TlGe2Se4 [Cm]
functional: r2SCAN+rVV10
energy of formation: -0.35 eV/atom

La2FeGa10 [I4/mmm, #139]
functional: r2SCAN
largest spin moment within a sphere: 2.33 μB

LaCoSn2Bi [P4/mmm, #123]
functional: r2SCAN+rVV10
electrons per atom (filled shells, La 5d): 2.3
band centre from the Fermi level (filled shells, La 5d): -3.18 eV
electrons per atom (filled shells, La 4f): 0.3
band centre from the Fermi level (filled shells, La 4f): -1.77 eV
electrons per atom (filled shells, Co 3d): 8.0
band centre from the Fermi level (filled shells, Co 3d): -2.28 eV

Hf6RuZn5 [Cmmm]
functional: r2SCAN
permittivity at 633 nm (ε1): 3.2
permittivity at 633 nm (ε2): 26